- intermetallic VAu4 [C2/m]: PET-OMat-S (machine-learned potential) ΔHf -0.03 eV per atom
- PtWS3Te [P3m1]: HSEsol calculated energy gap 0.00 eV